First-principles data

Calculations on the Ag(001)/P4mm-PbTiO$_{3}$(001)/Ag(001) junction in short circuit (film of 16 cation planes ending in TiO$_{2}$ below and PbO above, silver (fcc) electrodes adopting the film's in-plane lattice, abrupt single-domain model, polarized toward the top interface by spontaneous reversal from the opposite polarity, planes counted from the interface P points away from) with r2SCAN+rVV10 (remark: not checked against measurements; the electrode is strained by up to 5.0%) yield an out-of-plane polar cation–anion displacement in cation layer 13 of 0.27 angstrom, an out-of-plane polar cation–anion displacement in cation layer 14 of 0.36 angstrom, an out-of-plane polar cation–anion displacement in cation layer 15 of 0.27 angstrom and an out-of-plane polar cation–anion displacement in cation layer 16 of 0.36 angstrom.